Calculated properties

ZrCo3B2 in P6/mmm, No. 191, Ga_B, 1 in 12 / WC / average DOS within approximately ±0.4 eV of the Fermi level: 0.550 states/eV per atom
MgTi5N6 in C2/m, W substituting for Ti (site 3 of 3), 1 in 15 / HSEsol / average DOS within approximately ±0.4 eV of the Fermi level: 0.225 states/eV per atom
ZnIn4Ga5 in P1, No. 1, Tl_Ga (site 2 of 5), 1 in 15 / r²SCAN / average DOS within approximately ±0.4 eV of the Fermi level: 0.378 states/eV per atom
AuCu2 in I4/mmm, Ag substituting for Au, 20% Ag / HSE / average DOS within approximately ±0.4 eV of the Fermi level: 0.228 states/eV per atom
Ni2Ge in P-62m, As substituting for Ge (site 1 of 2), 1 in 9 / HSE (remark: doubtful: it relaxed to a cell whose proportions differ from the given one's by over 8%) / average DOS within approximately ±0.4 eV of the Fermi level: 0.173 states/eV per atom
NbW2S5Te in Cm, No. 8 / r2SCAN+D3(BJ) / average DOS within approximately ±0.4 eV of the Fermi level: 0.360 states/eV per atom
MgCu6O8 in Fm-3m, No. 225, neutral Mg_i, 30-atom cell / HSE / average DOS within approximately ±0.4 eV of the Fermi level: 0.294 states/eV per atom
SrMg2Sn4 in P-1, No. 2 / r2SCAN+SOC / average DOS within approximately ±0.4 eV of the Fermi level: 0.364 states/eV per atom
VIrRh2 in P4/mmm, No. 123, neutral C_i, 32-atom cell / GGA-PBEsol / average DOS within approximately ±0.4 eV of the Fermi level: 0.708 states/eV per atom
HfCoGe in Pnma, No. 62 / GGA-PBEsol / average DOS within approximately ±0.4 eV of the Fermi level: 0.696 states/eV per atom
Ti3In in Pm-3m, No. 221 / HISS / average DOS within approximately ±0.4 eV of the Fermi level: 0.806 states/eV per atom
WAl4 in P1, No. 1, Pb_W (11-fold site), 1 in 6 / GGA-PBEsol / average DOS within approximately ±0.4 eV of the Fermi level: 0.297 states/eV per atom